Calculated properties

subsurface interstitial F under the Mo/Si-terminated tetragonal MoSi2(110) surface, the most weakly bound atom of an adsorbed layer of 9.3 F atoms/nm² (5 per cell), with the others left on the surface, most stable site 2.15 to 4.3 Å deep | RPBE on rescaled rev-vdW-DF2 geometries (remark: the same calculation in rev-vdW-DF2 missed its lab check on pure metals; metastable, as a structure with a displaced host atom lies lower; reference state: metastable, as a structure with a displaced host atom lies lower) | relative energy (on-surface fluorine taken as zero): 4.78 eV
subsurface F_i in Ru(0001), adsorbate density 5.2 F nm⁻² (3/cell), lowest-energy position of the weakest-bound atom for depths from 2.15 to 4.3 Å, remaining adsorbates on the surface | rev-vdW-DF2 (remark: this method missed its lab check on pure metals; metastable, as a structure with a displaced host atom lies lower) | relative energy (on-surface fluorine taken as zero): 6.34 eV
Ni-terminated δ-Ni2Si(100) slab with F in a subsurface interstitial position, b<a<c axes, F at 1.9 atoms per nm², lowest-energy site in the 2.15–4.3 Å depth range | RPBE on rescaled rev-vdW-DF2 geometries (remark: the same calculation in rev-vdW-DF2 missed its lab check on pure metals; metastable, as a structure with a displaced host atom lies lower) | relative energy (on-surface fluorine taken as zero): 4.34 eV
Al-terminated γ-TiAl(110) slab with F in a subsurface interstitial position, indices of the four-atom cell, the most weakly bound atom of an adsorbed layer of 10.2 F atoms/nm² (7 per cell), with the others left on the surface, most stable site up to 2.15 Å deep | RPBE on rescaled rev-vdW-DF2 geometries (remark: the same calculation in rev-vdW-DF2 missed its lab check on pure metals; metastable, as a structure with another adatom moved lies lower) | relative energy (on-surface fluorine taken as zero): 2.55 eV
subsurface F_i in Rh(111), adsorbate density 5.3 F nm⁻² (3/cell), lowest-energy position of the weakest-bound atom for depths from 2.15 to 4.3 Å, remaining adsorbates on the surface | r2SCAN+rVV10 on rescaled rev-vdW-DF2 geometries (remark: the same calculation in rev-vdW-DF2 missed its lab check on pure metals; the slab may have a lower magnetic state; a host atom moved far off its site; metastable, as a structure with a displaced host atom lies lower) | relative energy (on-surface fluorine taken as zero): 4.79 eV